Cs$_{2}$InAlH$_{6}$ [No. 225] | revPBE | calculated bandgap energy: 0.51 eV
Ga4B3P7 [Cm] | PET-OMAD-S (machine-learned potential) | ΔH$_{f}$: -0.27 eV per atom